First-principles data

Pt8Ba2As in Cm, No. 8, K_Ba, on 1 of 6 sublattice sites
functional: HSE06
substitution energy: 2.6 eV

ZnCuPd3 in Cmcm, No. 63
functional: PET-OMat-S (machine-learned potential)
remark: without LO-TO splitting
highest zone-center phonon frequency: 219 cm-1

InAlPt2Pd4 in I4/mmm, No. 139
functional: PBEsol
formation energy: -0.5 eV/atom

GaInCd4Ag2Se8 in Amm2, No. 38
functional: AM05
remark: doubtful: it includes the strain energy of another functional's geometry
formation energy: -0.5 eV/atom

Ti4N in Pm-3m
functional: PBEsol
lattice constant a: 4.120 Å
density: 4.878 g/cm³
mean distance to the nearest neighbour: 2.231 Å
mean distance from Ti to its 2 nearest neighbours: 2.273 Å

Al2AuPtCa in Fmm2, No. 42
functional: PBEsol
bulk modulus: 97 GPa

Ag2GeS2Se in Cmc21
functional: r2SCAN
mean electron effective mass: 0.14 m_e

PdLa3(100) slab in Pnma, No. 62, 7.2 Å thick film
functional: rev-vdW-DF2
density of states within about 0.2 eV of the Fermi level: 1.271 states/eV per atom

WNb3Se8, 2D sheet
functional: r2SCAN
lattice constant a: 3.440 Å
lattice constant b: 11.94 Å
height between the outermost atoms: 3.356 Å

Ge4SeSTe2, 2D sheet
functional: PBEsol
energy of mixing from Ge2SeTe and Ge2STe as such sheets: -1.015 meV/atom

Na3GaF6 in R-3, Zn substituting for Ga, 1 in 4
functional: PET-OMat-S (machine-learned potential)
substitution energy: 3.4 eV

BiKO2(100) slab in C2/c, No. 15, 6.4 Å thick film
functional: HSE06
electron affinity: 2.2 eV

ZrScSr2O6 in P21/c, No. 14
functional: MACE-MPA-0 (machine-learned potential)
volume: 14 Å³/atom

MoNb2CN2 in P3m1, No. 156, Hf_Nb (next to 3 C and 3 N), on 1 of 8 sublattice sites
functional: HSE06
substitution energy: 0.4 eV

ZnAg2BaF8 in P-1, No. 2
functional: r²SCAN+rVV10
density of states within about 0.4 eV of the Fermi level: 0.404 states/eV per atom

W2Ti2CN(100) slab in I-4m2, No. 119, 8.4 Å thick film
functional: r2SCAN
work function: 3.9 eV

MnHgO3 in R-3, No. 148, neutral V_O, 40-atom supercell
functional: r2SCAN
mean outward shift of the defect site's first shell of neighbours: 0.082 Å
largest shift of a host atom: 0.916 Å

In2Rb2Se3S in Pm, No. 6
functional: HSE06
remark: doubtful
hole mass (harmonic mean over directions): 0.685 m_e

Sc5CNCl7 in Cm, No. 8, middle impurity pair
functional: MS-B86bl
density of states within about 0.4 eV of the Fermi level: 0.186 states/eV per atom

Al3GaP3As, (11-20) slab, around 10 Å in thickness, indices relative to the ordered structure's axes, outermost As exchanged for Sb
functional: r2SCAN
ionization energy: 5.7 eV

RbCsH2Br2Cl2 in C2, No. 5
functional: PBEsol
shear modulus (Hill average): 5.36 GPa
Young's modulus (Hill average): 13.97 GPa
highest zone-centre vibration of the computed cell: 1259 cm⁻¹
energy of mixing from CsRbH2Cl4 and CsRbH2Br4 in the I422 structure: -2.401 meV/atom
Poisson's ratio (Hill average): 0.303
longitudinal speed of sound in a polycrystal: 2.463 km/s

Ca3Ni7Ge2 in R-3m
functional: PBEsol
elastic Debye temperature: 398.4 K

TaZrC2(001) slab in P4/nmm, No. 129, 9.1 Å thick film
functional: r2SCAN
density of states within about 0.2 eV of the Fermi level: 0.264 states/eV per atom

Ga2InP3 in P3m1, No. 156, Si_Ga (site 3 of 4), on 1 of 12 sublattice sites
functional: HSE06
remark: doubtful
calculated widest gap near the Fermi level: 1.359 eV

Hg3STe2(100) slab in Cmc21, No. 36, 13.4 Å thick film
functional: PBEsol
surface energy: 0.1 J/m2

ZnIrMnTi(110) slab in F-43m, No. 216, 6.3 Å thick film
functional: LDA
remark: doubtful: it includes the strain energy of another functional's geometry
surface energy: 2.3 J/m2

Cd4SiSe6 in Cc, No. 9, In_Si, on 1 of 4 sublattice sites
functional: CAM-B3LYP
remark: doubtful: the run may have ended in a false, metastable or unconverged electronic or spin state
calculated widest gap near the Fermi level: 0.859 eV
net spin moment of the cell: 0.500 μB
largest spin moment on one atom: 0.233 μB
measured: undoped Cd4SiSe6 (monoclinic, Cc): band gap 1.95 eV

AlPd6La2 in R-3m, No. 166
functional: vdW-DF-C09
remark: doubtful: it includes the strain energy of another functional's geometry
formation energy: -0.8 eV/atom

Sn2Ge5Si in Cm
functional: HSE06
density of states within about 0.4 eV of the Fermi level: 0.024 states/eV per atom

Co6Pd in R-3m, (11-20) surface, 6.3 Å film
functional: PBEsol
density of states within about 0.2 eV of the Fermi level: 1.123 states/eV per atom
spin polarisation near the Fermi level: -73.47 %
largest spin moment on one atom: 1.946 μB

Zn3CdMgTe5(11-20) slab in R3m, No. 160, 4.4 Å thick film
functional: HSE06
ionization energy: 6.0 eV

Hf4S4TeSe3, sheet
functional: PBEsol
mean electron effective mass: 0.52 m_e